Computed values

cubic barium titanate (Pm-3m) | PBEsol | a: 3.982 Å | ρ: 6.133 g/cm3 | ⟨dNN⟩: 2.156 Å; vs measured: a = 3.98 Å (E2_1 (perovskite type), listed as cubic, diffraction), density = 6.017 g/cm³ (cubic, above 393 K)
trigonal AlScIn4N6 (P3m1) | PBEsol | a: 3.456 Å | length of lattice vector c: 16.72 Å | ρ: 5.909 g/cm3 | ⟨dNN⟩: 2.070 Å | shortest bond length from In to its first coordination sphere: 2.127 Å | maximum first-shell In–neighbour separation r_max: 2.189 Å
cubic Ni6FePt (Fm-3m) | PBEsol | a: 7.100 Å | ρ: 11.19 g/cm3 | ⟨dNN⟩: 2.510 Å | shortest bond length from Ni to its first coordination sphere: 2.510 Å | maximum first-shell Ni–neighbour separation r_max: 2.510 Å
Al2NP (R3m), +0.75% biaxial strain in the (0001) plane | PBE | a: 3.507 Å | length of lattice vector c: 17.42 Å | ρ: 2.656 g/cm3 | ⟨dNN⟩: 2.045 Å | shortest bond length from N to its first coordination sphere: 1.910 Å | maximum first-shell N–neighbour separation r_max: 2.091 Å